Simulation summary

excess Co atom in non-crystalline Y2Si2O7, charge -1, mean over cells' lowest sites by r2SCAN meta-GGA (remark: this method missed its lab check; a learned potential made the glass) -> distance from Co to its nearest atom 2.00 Å